Simulation summary

WCoP (space group Pnma), dilute Zn solute by r2SCAN (remark: it replaces W) → dissolution energy at saturation 0.75 eV, volume change -0.2 Å³ per solute atom